{"formula": "KTaN2", "sg": "I-42d", "xc": "MS-B86bl", "V/N [Å³/atom]": 19.1}